Simulation summary

compound, symmetry, theory, calculated band-gap energy [eV]
Sc-Al-Ga compound ScAl2Ga6, P6/mmm, LDA, 0.00
Cd2AlIn3Se8, R-3m, r2SCAN, 0.97
magnesium lanthanum niobium oxide Mg2LaNbO6, C2/m, evGW@r²SCAN, 5.19
ordered Ba3As1.5P0.5, Cm, r²SCAN0, 1.42